Simulation summary

F transport along the coincidence interface of Cu(111) with Ru(0001), matched at 13:12 surface cells, rotated by 16.1°, Ru strained by -2.7% and -2.7% / RPBE (remark: the same calculation in r2SCAN missed its lab check; an idealized interface) / E_m(F_Cu–V_Cu) along [-101] 1.09 eV / E_m(F_Cu–V_Cu) along [1-21] 1.09 eV / E_m of interstitial F along [-101] 0.42 eV / E_m of interstitial F along [1-21] 0.42 eV